Simulation summary

Formula & Symmetry & Case & Theory & Remark & Result \\
\hline
hexagonal GaHfPt & P6$_{3}$/mmc, hexagonal & - & optB88-vdW & - & lowest zone-centre optic mode frequency (negative when imaginary) 50.22 cm^-1 \\
rhombohedral Al$_{5}$B$_{2}$N$_{5}$P$_{2}$ & R3m, rhombohedral & - & LDA & doubtful: it includes the strain energy of another functional's geometry & enthalpy of formation -1.05 eV atom⁻¹ \\
rhombohedral Ag$_{4}$Bi$_{2}$Ca & R$\bar{3}$m, rhombohedral & - & PBEsol & without LO-TO splitting & highest-frequency Γ mode without LO–TO splitting 160 cm^-1 \\
orthorhombic Cd$_{3}$Hg$_{2}$S$_{2}$Te$_{3}$ & Imm2, orthorhombic & - & HSE06 & - & theoretical bandgap energy 0.61 eV \\
Au2SnInSb & P3m1 & - & PBEsol & - & lowest zone-centre optic mode frequency (negative when imaginary) 49.46 cm^-1; ρ$_{ab}$ (phonon-limited, 300 K) 24.14 μΩ·cm; phonon-limited electrical resistivity ρ$_{c}$ at 300 K 23.68 μΩ·cm; electron-phonon interaction constant lambda 1.153; mean free path of electrons at 300 K 4.643 nm \\
trigonal Al$_{3}$Ru & P$\bar{3}$m1, trigonal & - & PBEsol & - & electron-phonon resistivity at 300 K 14.6 μΩ·cm \\
tetragonal HfMgTi$_{2}$ & P4/mmm, tetragonal & - & LDA & - & enthalpy of formation 0.14 eV atom⁻¹ \\
rhombohedral ordered Ge$_{0.2}$Sn$_{0.8}$S & R$\bar{3}$m, rhombohedral & - & MACE-MPA-0 (machine-learned potential) & - & lowest zone-centre optic mode frequency (negative when imaginary) -57.31 cm^-1 \\
orthorhombic BaF$_{6}$Pb$_{2}$ & Immm, orthorhombic & at a pressure of 10 GPa & PBEsol & without LO-TO splitting & highest-frequency Γ mode without LO–TO splitting 359 cm^-1 \\
TiNbV2N4 & P3m1 & - & PBEsol & without LO-TO splitting & highest-frequency Γ mode without LO–TO splitting 690 cm^-1 \\
Li7TaO6 & R3 & -1.5% biaxial strain in the (11-20) plane & HSE06 & - & theoretical bandgap energy 6.10 eV \\
Zn5S4Te & R3m & at 3 GPa & M06 & - & theoretical minimum direct band gap 1.767 eV \\
tetragonal GeIn$_{2}$MgN$_{4}$ & I$\bar{4}$2m, tetragonal & using the MgIn$_{2}$SnN$_{4}$ cell parameters & HSE06 & - & theoretical minimum direct band gap 1.520 eV \\
B3PAsSb & P3m1 & - & r2SCAN & - & theoretical bandgap energy 0.65 eV \\
In2Ga3N4Sb & R3m & - & r2SCAN & - & enthalpy of formation -0.10 eV atom⁻¹ \\
rhombohedral Mg$_{2}$Ti$_{3}$ & R$\bar{3}$m, rhombohedral & -2.4% equibiaxial strain in (0001), other strain components zero & LDA+SOC & - & net spin moment 0.32 μB per atom \\